Simulation summary

Calculations on Ir$_3$RuO$_8$ in Immm, no. 71 (+2% uniaxial strain along [100]) with r2SCAN-L yield a DOS near E$_F$ (about ±0.4 eV) of 0.485 states/eV per atom.
Calculations on ordered Ge$_{2.5}$Si$_{1.5}$C$_3$ in Cm, no. 8 with SCAN+rVV10 yield a DOS near E$_F$ (about ±0.4 eV) of 0.096 states/eV per atom.
With HSE06, we obtain for ZrScTi2V2Ru2 in P-4m2 a DOS near E$_F$ (about ±0.4 eV) of 0.315 states/eV per atom and a largest local spin magnetic moment μ$_{spin}$ of 2.596 μB.
With TM, we obtain for ordered Hf$_{0.25}$Zr$_{0.5}$Ti$_{0.25}$Te$_2$ in P2/m, no. 10 (at 2 GPa) a DOS near E$_F$ (about ±0.4 eV) of 0.366 states/eV per atom.
Calculations on MgMnSn in P4/nmm, no. 129 (spins alternating (001) planes) with v2-sregTM yield a DOS near E$_F$ (about ±0.4 eV) of 0.568 states/eV per atom and a largest local spin magnetic moment μ$_{spin}$ of 2.480 μB.
With r2SCAN, we obtain for ZrNiRh$_2$ in Pmmm, no. 47 a DOS near E$_F$ (about ±0.4 eV) of 0.923 states/eV per atom.
Calculations on Ga2AlTe4 in Aem2 with WC yield a DOS near E$_F$ (about ±0.4 eV) of 0.248 states/eV per atom.
With r2SCAN, we obtain for ordered Zr$_5$Cu$_2$In$_{0.5}$Ga$_{0.5}$ in Cmmm, no. 65 a DOS near E$_F$ (about ±0.4 eV) of 0.834 states/eV per atom.